Computed values

indium tin chloride (InSnCl₃) (R3̄) was studied in optB86b-vdW, where its V/N equals 30 Å³ per atom.

rubidium lithium rhenium oxide (RbLi₂Re₃O₁₂) (P2₁3) (without spin polarization) was studied in r2SCAN, where its V/N equals 17 Å³ per atom.

Within r2SCAN+rVV10, Na2ZnTe2 (Ibam) is found to have a V/N of 28 Å³ per atom.

Within r2SCAN+rVV10, gold tantalum telluride (Au₃TaTe₄) (I4̄2m) is found to have a V/N of 30 Å³ per atom.

lithium indium aluminum telluride (Li₃InAl₄Te₈) (P4̄) was studied in r2SCAN, where its V/N equals 33 Å³ per atom.

S₃Cl₂ (C2/c) was studied in r2SCAN+rVV10, where its V/N equals 26 Å³ per atom.

Within r2SCAN+rVV10, TlGeBrF₂ (P2₁/m) is found to have a V/N of 23 Å³ per atom.

BaAlSn (P3m1) was studied in r2SCAN, where its V/N equals 33 Å³ per atom.